Relaxed structures from a DFT study of N on O's site next to Nb on Hf's site in HfO2 (P21/c)

They can include metastable forms and reference structures, such as a clean host or a free molecule. Learned potentials proposed many of the starting structures, and made any amorphous part.

A periodic cell (Hf47NNbO95), relaxed in HSE06:
144
Lattice="-4.2463 10.3485 -5.2284 4.2463 10.3485 5.2284 11.134 -5.1742 -5.2284" pbc="T T T"
Hf 7.772 7.549 -8.951
O 6.206 6.491 -7.968
N 6.742 4.015 -7.661
O 6.691 9.102 -7.73
O 8.536 1.705 -7.038
O 8.492 6.798 -7.041
O 3.403 6.88 -7.047
Hf -0.013 7.976 -6.756
Hf 5.115 7.979 -6.764
Hf 5.146 2.832 -6.748
Nb 7.318 5.353 -6.397
Hf 7.339 0.218 -6.313
Hf 2.216 5.389 -6.311
Hf 2.215 10.563 -6.313
Hf 7.342 10.563 -6.317
O 9.053 -0.881 -6.023
O 3.916 4.281 -6.005
O 8.995 4.331 -6.048
O 9.037 9.436 -6.013
O -1.198 9.47 -6.027
O 3.927 9.472 -6.022
O 5.816 6.444 -5.418
O 10.901 -3.842 -5.348
O 5.778 1.342 -5.334
O 10.898 1.332 -5.345
O 0.643 6.504 -5.339
O 10.884 6.501 -5.344
O 0.644 11.68 -5.339
O 5.775 11.671 -5.344
O 10.885 11.676 -5.342
O 6.263 3.866 -5.09
O 1.118 9.018 -5.113
O 6.233 8.989 -5.116
O 8.061 6.024 -4.453
O 8.089 0.882 -4.43
O 2.974 6.071 -4.441
O -2.162 11.236 -4.441
O 2.96 11.231 -4.429
O 8.089 11.22 -4.435
Hf 9.799 -0.211 -4.142
Hf 4.674 4.952 -4.14
Hf 9.779 4.97 -4.139
Hf -0.454 10.134 -4.145
Hf 4.675 10.133 -4.14
Hf 9.803 10.134 -4.136
Hf 9.823 15.308 -4.118
Hf 6.903 2.373 -3.695
Hf 12.019 2.377 -3.701
Hf 1.774 7.549 -3.7
Hf 6.918 7.531 -3.717
Hf 12.024 7.542 -3.698
Hf 1.773 12.719 -3.696
Hf 6.915 12.719 -3.691
Hf 12.014 12.747 -3.684
O 8.612 -1.699 -3.406
O 3.483 3.476 -3.398
O 8.621 3.461 -3.412
O -1.621 8.63 -3.417
O 3.484 8.649 -3.405
O 8.618 8.63 -3.41
O -1.654 13.806 -3.384
O 3.48 13.821 -3.403
O 8.623 13.817 -3.407
O 5.336 6.438 -2.757
O 5.328 1.258 -2.725
O 10.453 1.261 -2.73
O 0.197 6.441 -2.723
O 10.45 6.427 -2.731
O 0.194 11.604 -2.725
O 5.328 11.609 -2.73
O 10.459 11.602 -2.724
O 5.329 16.78 -2.728
O 5.803 -1.255 -2.497
O 0.673 3.924 -2.499
O 5.799 3.917 -2.487
O 10.933 3.917 -2.494
O 0.681 9.094 -2.495
O 5.808 9.095 -2.502
O 10.93 9.089 -2.496
O 0.661 14.259 -2.484
O 5.803 14.267 -2.496
O 2.519 1.705 -1.824
O 7.647 1.708 -1.816
O 12.774 1.696 -1.824
O 2.528 6.872 -1.825
O 7.65 6.872 -1.827
O 12.771 6.878 -1.819
O 2.516 12.054 -1.815
O 7.657 12.051 -1.826
O 2.519 17.23 -1.82
Hf -0.897 2.803 -1.531
Hf 4.23 2.8 -1.521
Hf 9.364 2.8 -1.523
Hf -0.901 7.976 -1.535
Hf 4.239 7.98 -1.532
Hf 9.361 7.974 -1.523
Hf -0.896 13.143 -1.517
Hf 4.233 13.153 -1.525
Hf 1.334 0.213 -1.092
Hf 1.334 5.393 -1.086
Hf 6.463 5.388 -1.087
Hf 11.596 5.382 -1.075
Hf 1.331 10.562 -1.087
Hf 6.469 10.572 -1.094
Hf 1.332 15.744 -1.079
O 3.036 4.281 -0.778
O 8.172 4.29 -0.792
O 13.301 4.285 -0.784
O 3.038 9.459 -0.792
O 8.175 9.465 -0.794
O 3.042 14.643 -0.791
O 4.888 6.499 -0.124
O 10.018 6.504 -0.113
O 4.888 11.678 -0.117
O 0.235 3.843 0.113
O 5.359 3.844 0.127
O 10.489 3.84 0.12
O 0.192 9.02 0.106
O 5.361 9.015 0.112
O 10.492 9.02 0.117
O 0.23 14.184 0.115
O 5.359 14.194 0.118
O 0.242 19.363 0.102
O 2.076 6.055 0.798
O 7.209 6.057 0.791
O 12.336 6.055 0.804
O 2.072 11.223 0.795
O 7.208 11.234 0.793
O 2.069 16.403 0.801
Hf 3.785 4.954 1.095
Hf 8.921 4.957 1.09
Hf 3.792 10.131 1.084
Hf 8.92 10.136 1.088
Hf 3.782 15.314 1.088
Hf 6.02 7.545 1.524
Hf 11.149 7.544 1.528
Hf 6.019 12.722 1.525
O 2.596 8.645 1.821
O 7.732 8.644 1.82
O 2.602 13.813 1.819
O 4.45 6.428 2.496
O 4.447 11.606 2.495
O 4.92 9.091 2.723
Hf 3.349 7.977 3.703

A periodic cell (Hf47NNbO95, charge -1, net moment 1 μB), relaxed in HSE06:
144
Lattice="-4.2463 10.3485 -5.2284 4.2463 10.3485 5.2284 11.134 -5.1742 -5.2284" pbc="T T T"
Hf 7.787 7.537 -8.938
O 6.21 6.433 -7.957
O 6.683 3.92 -7.721
O 6.687 9.096 -7.733
O 8.526 1.71 -7.047
O 3.402 6.882 -7.045
O 8.524 6.884 -7.04
Hf 5.111 2.805 -6.755
Hf -0.024 7.979 -6.759
Hf 5.118 7.979 -6.76
Hf 7.343 0.216 -6.317
Hf 2.212 5.392 -6.314
Hf 7.339 5.391 -6.314
Hf 2.209 10.562 -6.313
Hf 7.35 10.572 -6.324
O 9.055 -0.873 -6.024
O 3.928 4.299 -6.02
O 9.049 4.294 -6.023
O -1.19 9.476 -6.027
O 3.926 9.466 -6.024
O 9.059 9.47 -6.027
O 10.885 -3.847 -5.346
O 5.774 1.335 -5.345
O 10.893 1.327 -5.348
O 0.644 6.507 -5.344
O 5.769 6.506 -5.342
O 10.902 6.499 -5.343
O 0.643 11.681 -5.343
O 5.771 11.68 -5.345
O 10.906 11.682 -5.341
O 6.241 3.847 -5.108
O 1.12 9.02 -5.109
O 6.245 9.015 -5.124
O 8.084 0.88 -4.43
O 2.96 6.062 -4.428
O 8.087 6.052 -4.431
O -2.169 11.226 -4.421
O 2.962 11.23 -4.435
O 8.087 11.231 -4.435
Hf 9.801 -0.215 -4.144
Hf 4.669 4.958 -4.134
Hf 9.8 4.957 -4.139
Hf -0.466 10.14 -4.144
Hf 4.678 10.135 -4.148
Hf 9.807 10.137 -4.148
Hf 9.8 15.309 -4.146
Hf 6.896 2.373 -3.699
Hf 12.031 2.37 -3.696
Hf 6.902 7.549 -3.704
Hf 12.043 7.532 -3.7
Hf 1.772 7.556 -3.696
Hf 1.77 12.716 -3.696
Hf 6.901 12.727 -3.702
Hf 12.026 12.721 -3.706
O 8.614 -1.707 -3.41
O 3.482 3.469 -3.413
O 8.607 3.468 -3.409
O -1.634 8.639 -3.409
O 8.619 8.639 -3.42
O 3.481 8.658 -3.396
O -1.636 13.811 -3.408
O 3.487 13.807 -3.406
O 8.611 13.823 -3.405
O 5.328 1.254 -2.732
O 10.437 1.256 -2.729
O 0.203 6.438 -2.731
O 5.327 6.436 -2.725
O 10.453 6.431 -2.731
O 0.205 11.602 -2.724
O 5.331 11.606 -2.733
O 10.455 11.61 -2.731
O 5.333 16.778 -2.727
O 5.809 -1.256 -2.496
O 0.679 3.93 -2.502
O 5.799 3.92 -2.494
O 10.915 3.919 -2.494
O 0.686 9.094 -2.486
O 5.813 9.095 -2.528
O 10.929 9.099 -2.5
O 0.685 14.251 -2.494
O 5.802 14.267 -2.493
O 2.523 1.696 -1.837
O 7.64 1.708 -1.816
O 12.766 1.701 -1.835
O 2.517 6.893 -1.811
O 7.644 6.888 -1.819
O 12.761 6.895 -1.805
O 2.526 12.043 -1.815
O 7.648 12.065 -1.825
O 2.52 17.229 -1.815
Hf -0.888 2.799 -1.531
Hf 4.222 2.8 -1.533
Hf 9.356 2.803 -1.525
Hf -0.892 7.979 -1.527
Hf 4.247 7.978 -1.526
Hf 9.363 7.979 -1.532
Hf -0.888 13.146 -1.526
Hf 4.235 13.147 -1.521
Hf 1.305 0.193 -1.135
Hf 1.335 5.392 -1.089
Hf 6.458 5.401 -1.066
Hf 11.586 5.388 -1.083
Hf 1.352 10.559 -1.056
Hf 6.458 10.563 -1.093
Hf 1.332 15.742 -1.091
O 3.045 4.293 -0.801
O 8.167 4.296 -0.797
O 13.286 4.295 -0.784
O 8.191 9.482 -0.812
O 3.048 14.639 -0.794
O 3.083 9.474 -0.749
O 4.87 6.512 -0.107
O 10.011 6.508 -0.115
O 4.889 11.67 -0.118
O 5.412 9.022 0.041
O 0.24 3.839 0.111
O 5.36 3.841 0.119
O 10.481 3.846 0.118
O 0.226 9.013 0.113
O 10.496 9.018 0.116
O 0.238 14.185 0.115
O 5.364 14.189 0.115
O 0.235 19.371 0.132
O 2.073 6.043 0.793
O 7.191 6.048 0.802
O 12.327 6.056 0.801
O 2.081 11.21 0.824
O 7.221 11.236 0.778
O 2.084 16.406 0.796
Hf 3.795 4.958 1.091
Hf 8.896 4.97 1.089
Nb 3.832 10.091 1.104
Hf 8.918 10.13 1.082
Hf 3.794 15.308 1.087
Hf 11.143 7.546 1.529
Hf 6.009 12.7 1.521
Hf 5.965 7.612 1.552
O 7.75 8.63 1.805
O 2.558 8.657 1.808
O 2.6 13.829 1.823
O 4.437 6.395 2.507
O 4.426 11.651 2.49
N 4.885 9.126 2.67
Hf 3.378 8.01 3.674

A periodic cell (Hf47NNbO95, charge -2, net moment 2 μB), relaxed in HSE06:
144
Lattice="-4.2463 10.3485 -5.2284 4.2463 10.3485 5.2284 11.134 -5.1742 -5.2284" pbc="T T T"
Hf 7.778 7.544 -8.934
O 6.186 6.514 -7.977
N 6.675 3.96 -7.736
O 6.684 9.117 -7.73
O 8.534 6.87 -7.066
O 8.53 1.667 -7.05
O 3.394 6.889 -7.039
Hf 5.166 2.838 -6.791
Hf -0.011 7.978 -6.758
Hf 5.122 7.974 -6.76
Hf 7.311 5.359 -6.361
Hf 7.328 0.222 -6.323
Hf 2.219 5.381 -6.311
Hf 2.208 10.564 -6.309
Hf 7.347 10.568 -6.314
O 9.048 -0.898 -6.015
O 3.914 4.295 -6.003
O 9.061 4.291 -6.01
O -1.181 9.486 -6.045
O 3.922 9.473 -6.022
O 9.041 9.454 -6.018
O 5.761 11.67 -5.35
O 10.908 -3.83 -5.347
O 5.778 1.336 -5.313
O 10.896 1.332 -5.347
O 0.648 6.507 -5.35
O 5.757 6.502 -5.345
O 10.896 6.502 -5.341
O 0.648 11.692 -5.34
O 10.846 11.657 -5.349
O 6.238 3.85 -5.069
O 1.12 9.017 -5.111
O 6.243 9.01 -5.117
O -2.156 11.245 -4.452
O 8.091 0.887 -4.433
O 2.954 6.057 -4.427
O 8.091 6.055 -4.408
O 2.952 11.224 -4.424
O 8.075 11.22 -4.433
Hf 9.797 -0.21 -4.143
Hf 4.671 4.957 -4.144
Hf 9.789 4.958 -4.142
Hf -0.474 10.116 -4.138
Hf 4.672 10.13 -4.146
Hf 9.82 10.15 -4.13
Hf 9.859 15.254 -4.103
Hf 6.892 2.37 -3.698
Hf 12.024 2.378 -3.702
Hf 1.766 7.544 -3.7
Hf 6.914 7.538 -3.71
Hf 12.027 7.538 -3.698
Hf 1.762 12.719 -3.692
Hf 6.901 12.714 -3.69
Nb 11.939 12.743 -3.66
O 8.6 -1.685 -3.4
O 3.482 3.473 -3.4
O 8.61 3.465 -3.402
O -1.623 8.644 -3.415
O 3.488 8.638 -3.412
O 8.62 8.641 -3.404
O -1.643 13.83 -3.404
O 3.48 13.807 -3.417
O 8.538 13.842 -3.404
O 5.321 1.258 -2.719
O 10.449 1.269 -2.734
O 0.214 6.422 -2.73
O 5.334 6.433 -2.729
O 10.458 6.427 -2.724
O 10.348 11.549 -2.66
O 0.196 11.596 -2.726
O 5.301 11.599 -2.733
O 5.331 16.779 -2.735
O 5.8 -1.249 -2.497
O 0.679 3.91 -2.487
O 5.796 3.917 -2.48
O 10.928 3.915 -2.494
O 0.691 9.085 -2.494
O 5.807 9.096 -2.506
O 10.952 9.068 -2.496
O 0.673 14.266 -2.489
O 5.782 14.27 -2.497
O 2.519 1.718 -1.823
O 7.641 1.706 -1.811
O 12.774 1.697 -1.829
O 2.528 6.877 -1.82
O 7.641 6.889 -1.807
O 12.785 6.859 -1.821
O 2.512 12.05 -1.816
O 7.614 12.062 -1.821
O 2.531 17.232 -1.834
Hf -0.928 7.975 -1.555
Hf -0.893 2.8 -1.521
Hf 4.224 2.804 -1.519
Hf 9.359 2.802 -1.526
Hf 4.24 7.978 -1.535
Hf 9.366 7.974 -1.528
Hf 4.231 13.144 -1.528
Hf -0.903 13.152 -1.523
Hf 1.324 0.204 -1.092
Hf 1.329 5.393 -1.087
Hf 6.457 5.39 -1.086
Hf 11.605 5.379 -1.062
Hf 1.323 10.554 -1.085
Hf 6.471 10.575 -1.096
Hf 1.343 15.764 -1.049
O 13.268 4.244 -0.776
O 3.045 4.298 -0.785
O 8.164 4.294 -0.798
O 3.047 9.464 -0.801
O 8.18 9.473 -0.797
O 3.048 14.628 -0.812
O 4.888 6.506 -0.117
O 10.009 6.498 -0.115
O 4.888 11.674 -0.116
O 0.248 19.407 0.017
O 10.467 3.836 0.116
O 0.24 3.856 0.119
O 5.359 3.851 0.128
O 0.243 9.019 0.118
O 5.365 9.011 0.1
O 10.488 9.009 0.117
O 0.235 14.183 0.122
O 5.364 14.186 0.113
O 7.202 6.048 0.795
O 2.083 6.066 0.793
O 12.336 6.057 0.803
O 2.081 11.22 0.792
O 7.202 11.224 0.801
O 2.098 16.359 0.774
Hf 3.794 4.964 1.101
Hf 8.916 4.955 1.089
Hf 3.797 10.128 1.078
Hf 8.926 10.139 1.084
Hf 3.764 15.316 1.078
Hf 6.022 7.549 1.523
Hf 11.16 7.532 1.525
Hf 6.018 12.725 1.529
O 2.605 8.649 1.823
O 7.741 8.636 1.806
O 2.618 13.787 1.817
O 4.454 6.438 2.499
O 4.45 11.596 2.494
O 4.936 9.09 2.691
Hf 3.365 7.98 3.711

A periodic cell (Hf47NNbO95), relaxed in DD-r2SCAN (22% exact exchange):
144
Lattice="-4.2408 10.328 -5.2028 4.2408 10.328 5.2028 11.0645 -5.164 -5.2028" pbc="T T T"
Hf 7.709 7.538 -8.908
O 6.148 6.477 -7.925
O 6.644 9.086 -7.698
N 6.693 4.008 -7.631
O 8.463 1.72 -6.988
O 8.422 6.805 -6.992
O 3.353 6.887 -6.995
Hf 5.102 2.822 -6.717
Hf -0.03 7.958 -6.723
Hf 5.073 7.961 -6.73
Nb 7.264 5.338 -6.365
Hf 7.285 0.215 -6.283
Hf 2.186 5.376 -6.281
Hf 2.185 10.54 -6.283
Hf 7.287 10.539 -6.287
O 9.007 -0.859 -6.012
O 3.893 4.292 -5.993
O 8.949 4.339 -6.034
O 8.99 9.438 -6.002
O -1.194 9.472 -6.016
O 3.906 9.476 -6.012
O 5.764 6.437 -5.382
O 10.827 -3.832 -5.317
O 5.729 1.343 -5.304
O 10.824 1.332 -5.314
O 0.619 6.494 -5.308
O 10.81 6.49 -5.312
O 0.62 11.659 -5.309
O 5.726 11.651 -5.313
O 10.811 11.655 -5.312
O 6.226 3.858 -5.071
O 1.106 8.999 -5.094
O 6.196 8.972 -5.097
O 8.023 0.86 -4.391
O 2.932 6.038 -4.401
O 7.998 5.994 -4.411
O -2.177 11.196 -4.404
O 2.919 11.189 -4.39
O 8.022 11.178 -4.396
Hf 9.742 -0.207 -4.122
Hf 4.642 4.946 -4.12
Hf 9.723 4.964 -4.118
Hf -0.462 10.117 -4.125
Hf 4.643 10.117 -4.12
Hf 9.746 10.117 -4.116
Hf 9.765 15.282 -4.1
Hf 6.859 2.372 -3.678
Hf 11.949 2.375 -3.684
Hf 1.754 7.538 -3.683
Hf 6.872 7.521 -3.699
Hf 11.954 7.531 -3.681
Hf 1.753 12.698 -3.679
Hf 6.869 12.698 -3.675
Hf 11.945 12.724 -3.668
O 8.576 -1.715 -3.407
O 3.472 3.449 -3.401
O 8.584 3.435 -3.414
O -1.609 8.594 -3.418
O 3.473 8.611 -3.408
O 8.582 8.594 -3.412
O -1.64 13.761 -3.385
O 3.469 13.774 -3.406
O 8.585 13.77 -3.411
O 5.289 1.254 -2.707
O 10.389 1.257 -2.712
O 0.184 6.426 -2.706
O 5.296 6.423 -2.737
O 10.386 6.413 -2.712
O 0.18 11.579 -2.707
O 5.288 11.584 -2.712
O 10.395 11.577 -2.706
O 5.29 16.745 -2.709
O 5.775 -1.25 -2.491
O 0.67 3.918 -2.493
O 5.771 3.912 -2.482
O 10.88 3.912 -2.489
O 0.678 9.079 -2.489
O 5.781 9.079 -2.497
O 10.877 9.074 -2.49
O 0.659 14.234 -2.479
O 5.775 14.241 -2.49
O 2.488 1.723 -1.798
O 7.591 1.727 -1.789
O 12.693 1.713 -1.798
O 2.497 6.88 -1.798
O 7.594 6.881 -1.8
O 12.69 6.885 -1.793
O 7.601 12.048 -1.801
O 2.485 12.051 -1.789
O 2.488 17.217 -1.794
Hf -0.894 2.795 -1.524
Hf 4.208 2.792 -1.514
Hf 9.317 2.792 -1.516
Hf -0.897 7.957 -1.527
Hf 4.217 7.961 -1.526
Hf 9.313 7.956 -1.516
Hf -0.894 13.114 -1.511
Hf 4.21 13.124 -1.518
Hf 1.324 0.21 -1.089
Hf 1.324 5.379 -1.082
Hf 6.427 5.375 -1.082
Hf 11.535 5.37 -1.072
Hf 1.321 10.539 -1.082
Hf 6.434 10.548 -1.089
Hf 1.321 15.709 -1.075
O 3.035 4.294 -0.793
O 8.146 4.304 -0.808
O 13.249 4.298 -0.801
O 3.037 9.462 -0.808
O 8.149 9.468 -0.809
O 3.04 14.635 -0.807
O 4.858 6.489 -0.118
O 9.963 6.494 -0.108
O 4.859 11.658 -0.112
O 0.242 3.834 0.106
O 5.341 3.835 0.119
O 10.446 3.831 0.113
O 0.201 9.001 0.099
O 5.344 8.996 0.105
O 10.448 9.001 0.111
O 0.237 14.155 0.108
O 5.341 14.165 0.111
O 0.249 19.323 0.095
O 2.055 6.024 0.811
O 7.162 6.025 0.805
O 12.265 6.024 0.817
O 2.051 11.181 0.808
O 7.162 11.192 0.806
O 2.049 16.351 0.814
Hf 3.773 4.949 1.089
Hf 8.884 4.952 1.084
Hf 3.78 10.115 1.078
Hf 8.883 10.12 1.082
Hf 3.77 15.287 1.083
Hf 5.995 7.534 1.516
Hf 11.099 7.533 1.52
Hf 5.993 12.701 1.517
O 2.605 8.608 1.792
O 7.715 8.607 1.791
O 2.611 13.766 1.791
O 4.43 6.414 2.488
O 4.427 11.581 2.487
O 4.911 9.076 2.703
Hf 3.347 7.959 3.683

A periodic cell (Hf47NNbO95, charge -1, net moment 1 μB), relaxed in DD-r2SCAN (22% exact exchange):
144
Lattice="-4.2408 10.328 -5.2028 4.2408 10.328 5.2028 11.0645 -5.164 -5.2028" pbc="T T T"
Hf 7.722 7.524 -8.893
O 6.151 6.417 -7.912
O 6.635 3.913 -7.687
O 6.64 9.078 -7.7
O 8.45 1.726 -6.993
O 3.352 6.887 -6.992
O 8.447 6.891 -6.987
Hf 5.07 2.795 -6.721
Hf -0.04 7.959 -6.725
Hf 5.076 7.958 -6.726
Hf 7.288 0.212 -6.286
Hf 2.182 5.377 -6.283
Hf 7.284 5.376 -6.283
Hf 2.179 10.537 -6.282
Hf 7.294 10.546 -6.293
O 9.008 -0.853 -6.012
O 3.906 4.31 -6.008
O 9.003 4.305 -6.012
O -1.186 9.476 -6.014
O 3.905 9.467 -6.013
O 9.013 9.47 -6.015
O 10.811 -3.838 -5.314
O 5.725 1.334 -5.313
O 10.818 1.325 -5.316
O 0.62 6.495 -5.312
O 5.72 6.494 -5.31
O 10.826 6.487 -5.311
O 0.619 11.659 -5.31
O 5.722 11.658 -5.313
O 10.832 11.66 -5.31
O 6.204 3.836 -5.087
O 1.108 8.999 -5.089
O 6.207 8.994 -5.104
O 8.018 0.856 -4.389
O 2.92 6.029 -4.388
O 8.02 6.018 -4.391
O -2.184 11.182 -4.379
O 2.922 11.186 -4.396
O 8.022 11.187 -4.395
Hf 9.744 -0.213 -4.123
Hf 9.743 4.949 -4.118
Hf 4.638 4.951 -4.113
Hf -0.472 10.121 -4.122
Hf 4.646 10.117 -4.127
Hf 9.75 10.119 -4.127
Hf 9.743 15.28 -4.124
Hf 6.851 2.37 -3.68
Hf 11.959 2.366 -3.678
Hf 1.752 7.542 -3.678
Hf 6.858 7.536 -3.686
Hf 11.971 7.521 -3.681
Hf 1.751 12.693 -3.679
Hf 6.856 12.704 -3.684
Hf 11.955 12.698 -3.688
O 8.577 -1.725 -3.411
O 3.471 3.441 -3.413
O 8.571 3.439 -3.411
O -1.621 8.6 -3.409
O 3.469 8.619 -3.398
O 8.582 8.6 -3.421
O -1.623 13.762 -3.409
O 3.475 13.759 -3.408
O 8.574 13.774 -3.405
O 5.289 1.248 -2.712
O 10.372 1.25 -2.71
O 0.188 6.422 -2.712
O 5.289 6.42 -2.707
O 10.388 6.415 -2.711
O 0.191 11.576 -2.704
O 5.292 11.58 -2.715
O 10.39 11.584 -2.712
O 5.293 16.741 -2.708
O 5.781 -1.252 -2.489
O 0.676 3.924 -2.495
O 5.771 3.914 -2.487
O 10.861 3.912 -2.487
O 0.682 9.077 -2.48
O 5.784 9.079 -2.52
O 10.876 9.081 -2.492
O 0.681 14.224 -2.487
O 5.774 14.24 -2.486
O 2.494 1.712 -1.808
O 7.584 1.724 -1.789
O 12.684 1.715 -1.808
O 2.487 6.898 -1.784
O 7.588 6.894 -1.792
O 12.682 6.899 -1.779
O 2.496 12.037 -1.789
O 7.592 12.061 -1.798
O 2.492 17.212 -1.788
Hf -0.886 2.789 -1.523
Hf 4.201 2.79 -1.524
Hf 9.309 2.793 -1.517
Hf -0.89 7.959 -1.518
Hf 4.225 7.958 -1.519
Hf 9.315 7.959 -1.523
Hf -0.887 13.116 -1.517
Hf 4.212 13.116 -1.513
Hf 1.296 0.189 -1.127
Hf 1.325 5.377 -1.084
Hf 6.423 5.385 -1.062
Hf 11.525 5.373 -1.078
Hf 1.34 10.534 -1.052
Hf 6.424 10.538 -1.088
Hf 1.321 15.707 -1.086
O 3.043 4.304 -0.814
O 8.141 4.307 -0.811
O 13.232 4.302 -0.795
O 3.078 9.473 -0.765
O 8.164 9.483 -0.826
O 3.045 14.628 -0.807
O 4.841 6.499 -0.102
O 9.956 6.496 -0.108
O 4.862 11.65 -0.114
O 5.394 8.996 0.036
O 0.246 3.828 0.106
O 5.341 3.83 0.113
O 10.438 3.835 0.113
O 0.232 8.992 0.108
O 10.452 8.997 0.11
O 0.245 14.155 0.11
O 5.346 14.159 0.11
O 0.24 19.33 0.129
O 2.051 6.009 0.808
O 7.146 6.014 0.816
O 12.255 6.023 0.815
O 2.058 11.172 0.834
O 7.175 11.193 0.792
O 2.062 16.352 0.81
Hf 3.782 4.95 1.086
Hf 8.86 4.961 1.085
Nb 3.819 10.075 1.098
Hf 8.88 10.112 1.077
Hf 3.781 15.28 1.083
Hf 11.093 7.533 1.521
Hf 5.945 7.596 1.542
Hf 5.985 12.679 1.514
O 2.563 8.617 1.783
O 7.734 8.591 1.778
O 2.607 13.782 1.797
O 4.418 6.38 2.5
O 4.41 11.627 2.485
N 4.876 9.109 2.657
Hf 3.374 7.989 3.657

A periodic cell (Hf47NNbO95, charge -2, net moment 2 μB), relaxed in DD-r2SCAN (22% exact exchange):
144
Lattice="-4.2408 10.328 -5.2028 4.2408 10.328 5.2028 11.0645 -5.164 -5.2028" pbc="T T T"
Hf 7.714 7.533 -8.891
O 6.128 6.503 -7.934
N 6.617 3.96 -7.701
O 6.637 9.102 -7.698
O 8.463 1.678 -6.995
O 3.344 6.895 -6.987
O 8.459 6.876 -7.015
Hf 5.121 2.831 -6.757
Hf -0.029 7.96 -6.725
Hf 5.079 7.957 -6.726
Hf 7.273 0.219 -6.292
Hf 7.257 5.347 -6.328
Hf 2.188 5.368 -6.28
Hf 2.178 10.541 -6.279
Hf 7.292 10.545 -6.285
O 8.999 -0.879 -6.001
O 3.888 4.304 -5.989
O 9.013 4.302 -5.996
O -1.179 9.486 -6.033
O 3.9 9.476 -6.01
O 8.993 9.454 -6.007
O 10.833 -3.82 -5.317
O 5.729 1.337 -5.284
O 10.823 1.331 -5.316
O 0.624 6.497 -5.318
O 5.708 6.492 -5.314
O 10.822 6.491 -5.31
O 10.773 11.635 -5.323
O 0.624 11.671 -5.309
O 5.711 11.651 -5.319
O 1.107 8.998 -5.092
O 6.205 8.991 -5.098
O 6.198 3.842 -5.048
O 8.024 0.866 -4.392
O 2.913 6.025 -4.387
O 8.025 6.023 -4.366
O -2.171 11.205 -4.414
O 2.911 11.181 -4.384
O 8.009 11.178 -4.395
Hf 9.739 -0.206 -4.123
Hf 4.639 4.951 -4.122
Hf 9.731 4.951 -4.121
Hf -0.478 10.102 -4.118
Hf 4.64 10.114 -4.126
Hf 9.76 10.132 -4.11
Hf 9.798 15.233 -4.085
Hf 6.846 2.37 -3.681
Hf 11.954 2.377 -3.685
Hf 1.746 7.533 -3.682
Hf 6.867 7.527 -3.692
Hf 11.957 7.527 -3.681
Hf 1.743 12.698 -3.675
Hf 6.854 12.693 -3.673
Nb 11.877 12.719 -3.645
O 8.561 -1.698 -3.399
O 3.47 3.446 -3.401
O 8.572 3.438 -3.403
O -1.601 8.612 -3.412
O 3.478 8.6 -3.414
O 8.582 8.605 -3.405
O -1.628 13.783 -3.406
O 3.47 13.759 -3.421
O 8.5 13.797 -3.408
O 5.282 1.254 -2.701
O 10.384 1.265 -2.715
O 0.201 6.408 -2.712
O 5.294 6.418 -2.711
O 10.393 6.413 -2.706
O 0.183 11.572 -2.708
O 5.262 11.573 -2.715
O 5.291 16.745 -2.716
O 10.286 11.522 -2.645
O 5.772 -1.244 -2.49
O 0.676 3.906 -2.48
O 5.767 3.912 -2.473
O 10.874 3.911 -2.488
O 0.693 9.071 -2.486
O 5.78 9.081 -2.499
O 10.898 9.053 -2.489
O 0.67 14.241 -2.483
O 5.754 14.244 -2.49
O 2.488 1.735 -1.797
O 7.585 1.725 -1.783
O 12.694 1.714 -1.803
O 2.498 6.885 -1.793
O 7.583 6.898 -1.779
O 12.704 6.867 -1.796
O 2.481 12.048 -1.789
O 7.558 12.058 -1.796
O 2.5 17.218 -1.809
Hf -0.89 2.791 -1.514
Hf 4.202 2.796 -1.511
Hf 9.311 2.794 -1.518
Hf -0.922 7.958 -1.545
Hf 4.218 7.96 -1.527
Hf 9.318 7.956 -1.52
Hf -0.9 13.123 -1.516
Hf 4.209 13.116 -1.52
Hf 1.314 0.201 -1.088
Hf 1.319 5.38 -1.082
Hf 6.422 5.377 -1.082
Hf 11.543 5.367 -1.059
Hf 1.314 10.531 -1.081
Hf 6.436 10.551 -1.091
Hf 1.332 15.728 -1.048
O 3.044 4.311 -0.8
O 8.138 4.308 -0.813
O 13.214 4.258 -0.794
O 3.047 9.467 -0.816
O 8.153 9.476 -0.812
O 3.049 14.621 -0.829
O 4.858 6.496 -0.112
O 9.953 6.489 -0.109
O 4.858 11.654 -0.111
O 0.247 19.368 0.013
O 0.247 3.846 0.113
O 5.341 3.842 0.122
O 10.423 3.828 0.11
O 0.249 8.999 0.111
O 5.347 8.992 0.094
O 10.443 8.99 0.111
O 0.241 14.152 0.115
O 5.346 14.156 0.108
O 2.062 6.034 0.806
O 7.156 6.016 0.809
O 12.264 6.029 0.814
O 2.06 11.178 0.805
O 7.156 11.183 0.814
O 2.079 16.304 0.784
Hf 8.879 4.95 1.084
Hf 3.782 4.958 1.095
Hf 3.785 10.112 1.073
Hf 8.888 10.124 1.079
Hf 3.754 15.288 1.073
Hf 5.997 7.537 1.514
Hf 11.107 7.523 1.518
Hf 5.992 12.703 1.521
O 2.613 8.611 1.794
O 7.724 8.6 1.779
O 2.627 13.74 1.789
O 4.435 6.424 2.489
O 4.43 11.571 2.487
O 4.927 9.074 2.673
Hf 3.361 7.962 3.692
